The (110) face of tetragonal ordered W₀.₆Mo₀.₄ [I4/mmm] (8.9 Å thick film) was studied in DFT-PBEsol, where its mean distance to the closest neighbouring atom equals 2.657 Å, its distance between the top and bottom atomic planes of the slab equals 6.542 Å and its minimum atomic pair distance r_min equals 2.651 Å.
BAl3N4 [Cm] was studied in HSE06@PBE, where its calculated Eg equals 5.62 eV.